Calculated properties

According to DFT-PBE, a (1 0 1) slab of tetragonal thallium indium selenide (7.8 Å thick film) has a valence band maximum below the vacuum level of 4.90 eV.
At the TPSS level, the (110) surface of ZnO in F-43m (8.0 Å film) shows a valence band maximum below the vacuum level of 5.80 eV. In experiments on ZnO (P63mc), the ionisation energy is 7.92 eV.
According to r²SCAN+rVV10, a free-standing 2D crystal of GeBi2Te4 in R-3m, no. 166 (N = 2 layers) has a valence band maximum below the vacuum level of 5.02 eV.
At the DFT-r2SCAN level, a (1 0 0) slab of ThSbTe in P4/nmm, no. 129 (8.8 Å thick film) shows a valence band maximum below the vacuum level of 4.42 eV.